At the DFT-r2SCAN level, B2 CaTe (1.5 GPa) shows an enthalpy difference with respect to the NiAs-type structure of 298.0 meV per atom.